formula & case & functional & remark & lower limit of log10 of the uptake rate on Cu(111) over that on TiO2 (150 °C) & lower limit of log10 of the uptake rate on Cu(111) over that on TiO2 (250 °C) & lower limit of log10 of the uptake rate on Cu(111) over that on TiO2 (350 °C) & upper limit of log10 of the uptake rate on Cu(111) over that on TiO2 (150 °C) & upper limit of log10 of the uptake rate on Cu(111) over that on TiO2 (250 °C) & upper limit of log10 of the uptake rate on Cu(111) over that on TiO2 (350 °C) \\
\hline
clean Cu(111) vs. amorphous TiO$_{2}$ with 4.1 OH/nm² & initial uptake of dimethylbis(methylcyclopentadienyl)hafnium with no inhibitor, p$_{precursor}$ = 10 Pa & transition-state theory on rev-vdW-DF2//r²SCAN+rVV10 (no better than guessing on published processes) & this method missed its lab check on sticking probabilities; first steps on ideal surfaces, not a film's selectivity; one patch of a glass that a learned potential made; the limits are for a further step that takes 1 s or no time; this approach missed its lab check on selectivity; uptake on Cu(111) may be too high & -9.7 & -8.6 & -7.3 & -6.5 & -6.4 & -5.8 \\